Computed values

- Ag8Cu (I4/mmm, no. 139): MACE-MPA-0 (machine-learned potential) frequency of the lowest Γ-point optical mode (negative values denote imaginary frequencies) 75.21 1/cm
- NiPt (R-3m, no. 166), (11-20) in-plane biaxial strain of +1%: MEAM (force field) frequency of the lowest Γ-point optical mode (negative values denote imaginary frequencies) 131.9 1/cm
- LaRa2PO6 (Fm-3m, no. 225): SOGGA frequency of the lowest Γ-point optical mode (negative values denote imaginary frequencies) 97.28 1/cm, relative permittivity εr (electronic contribution, averaged over directions) 4.734, mean long-wavelength refractive index 2.176, double refraction (ne − no) 0.000
- hexagonal gadolinium(III) oxide (P-3m1, no. 164), shear strain of +3.38% between the [1-100] and [0001] directions: HSE frequency of the lowest Γ-point optical mode (negative values denote imaginary frequencies) 103.3 1/cm